Compound  Space group  Case  Method  Remark  Result
trigonal InBN2  P3m1  at the lattice parameters of GaBN2  HSEsol  -  computed smallest direct gap 2.757 eV; mh* (harmonic average over directions) 0.740 m0
hexagonal Hf2N2Se  P63/mmc  -1.6% isotropic strain within the (0001) plane  PBEsol  -  computed smallest direct gap 1.935 eV
monoclinic Cs2InSb  P21/m  uniaxial strain ε = -1% along [010]  revTPSS  -  computed smallest direct gap 0.450 eV
trigonal B6NP4As  P3m1  -  r2SCAN  -  computed smallest direct gap 0.431 eV
BaGe4O9  P321  -1.6% biaxial strain in the (11-20) plane  PBEsol  doubtful: the cell isn't fully relaxed  computed smallest direct gap 3.344 eV
rhombohedral MgCN2 (magnesium carbodiimide)  R-3m  uniaxial strain ε = -3% along [0001]  HSE06  -  computed smallest direct gap 5.712 eV; mh* (harmonic average over directions) 1.100 m0; E(ε) − E(0) 11.02 meV atom⁻¹; σ (uniaxial, tension positive) -10.56 GPa
rhombohedral In3Al2P2Sb3  R3m  -  B3PW91  -  computed smallest direct gap 0.646 eV
LiAlSiGeO6  P2  +1% biaxial strain in the (010) plane, other dimensions held  GW (G0W0 from HSE06)  -  computed smallest direct gap 8.111 eV
monoclinic C3H3BrN2S3  P21/m  -  r2SCAN+D3(BJ)  -  computed smallest direct gap 1.746 eV
cubic Cs2AgRhF6  Fm-3m  -  LDA+U  -  computed smallest direct gap 1.272 eV
monoclinic Pb3MoO6  C2/m  at the lattice parameters of Ca3MoO6  HSE06  -  computed smallest direct gap 0.910 eV
tetragonal AlHfTaO6  P42nm  -  DD-r2SCANH  -  computed smallest direct gap 5.154 eV